DFT results

Calculations on monoclinic Nb3Ta2N5 [#12] (at 8 GPa) with DFT (r2SCAN) yield a length of lattice vector a of 10.35 angstrom, a b-axis lattice constant of 3.044 angstrom, a c lattice constant of 7.604 angstrom, a D_calc of 11.22 g/cm³, a mean NN distance of 2.142 angstrom and a minimum first-shell coordination distance d_min of N of 2.067 angstrom.

Calculations on 8H-zinc sulphide (+2% axial strain in the [0001] direction) with HSE06@PBE yield a calculated band gap of 3.22 eV. Measurements on unstrained ZnS (8H, P63mc) find a band gap of 3.83 eV.

With GFN1-xTB (tight binding), we obtain for 2H-SiGe (-2.4% axial strain in the [0001] direction) a calculated direct band gap of 0.670 eV.

Calculations on rhombohedral Sn4GeSi3 [#160] (under biaxial strain of -0.5% in the (0001) plane) with DFT-PBEsol yield a density of electronic states g(E) within roughly 0.2 eV on either side of the Fermi level of 0.230 states/eV per atom, a strain energy of 0.353 meV atom⁻¹ and an avg. in-plane stress (+ = tension) of -0.451 GPa.